{"formula": "Lu2MnIr4As3", "sg": "P-4m2", "case": "on the lattice of La2MnIr4As3", "xc": "MGGAC", "D(E) averaged from about 0.2 eV below to about 0.2 eV above EF [states/eV per atom]": 0.439, "electron spin polarization in an energy window around EF [%]": -35.20, "highest spin magnetic moment among all atomic sites [μB]": 3.632}
{"formula": "YbAg2", "sg": "Fd-3m", "xc": "TPSS", "D(E) averaged from about 0.2 eV below to about 0.2 eV above EF [states/eV per atom]": 0.648}
{"formula": "PtCo3Al4", "sg": "P4/mmm", "xc": "revTPSS", "D(E) averaged from about 0.2 eV below to about 0.2 eV above EF [states/eV per atom]": 0.317}
{"formula": "Ti2TaIr", "sg": "Ama2", "xc": "PBEsol", "D(E) averaged from about 0.2 eV below to about 0.2 eV above EF [states/eV per atom]": 0.997}